DFT-PBEsol gives the band of the symmetric C-H stretch of CH2 bonded to two C (mixed with the symmetric C-H stretch of CH3 bonded to C; one mode per cell) at the reacting site after the step O-H* + Si(nPr)Cl3 → O-Si(nPr)Cl2* + HCl on Q³ α-cristobalite SiO₂(101) surface (4.9 SiOH nm⁻²) (cell area 1.6 nm²) (remark: the product may have lower forms) a mean length of the stretching bonds of 1.106 Å. r2SCAN+rVV10 predicts that the band of the Ge-Si stretch of SiH3 bonded to Ge (mixed with the motion of the slab's own bonds; one mode per cell) at the reacting site after the step Si2H6(g) → SiH3* + SiH3* (at the two atoms of one dimer (bare Si and bare Ge)) on otherwise H-covered Si(001)-2×1 (2.4 nm² cell) (remark: the product may have lower forms) has a mean length of the stretching bonds of 2.372 Å, a Cartesian force constant between the bond's two atoms (along the bond) of 8.6 eV/Å² and a share of the named motion in the band of 77 %. DFT-PBEsol gives the band of the antisymmetric Si-Cl stretch of Cl bonded to Si (mixed with the skeletal bend at Si bonded to three Cl and O; 2 modes per cell) at the reacting site after the step O-H* + SiCl4 → O-SiCl3* + HCl on α-Al₂O₃(0001) (hydroxylated, bridging OH: 15.3 nm⁻²) (cell area 1.4 nm²) (remark: the product may have lower forms) a mean length of the stretching bonds of 2.069 Å. rev-vdW-DF2 gives the band of the antisymmetric N-H stretch of NH2 bonded to Si (one mode per cell) at the reacting site after the step N-H* + MoF6 → N-MoF5* + HF on (0001)-oriented β-Si₃N₄ with 6.0 NH₂ and 6.0 NH surface species per nm² (cell area 1.5 nm²) (remark: the product may have lower forms) a mean length of the stretching bonds of 1.022 Å. r2SCAN+rVV10 gives the band of the Hf-Cl stretch of Cl bonded to two Hf (mixed with the skeletal bend at Hf bonded to Cl and six O; one mode per cell) at the reacting site after the step O-H* + HfCl4 → O-HfCl3* + HCl on HfO₂(001) (monoclinic, hydroxylated, 7.6 bridging OH/nm²) (cell area 1.1 nm²) (remark: the product may have lower forms) a mean length of the stretching bonds of 2.421 Å and a Cartesian force constant between the bond's two atoms (along the bond) of 8.4 eV/Å².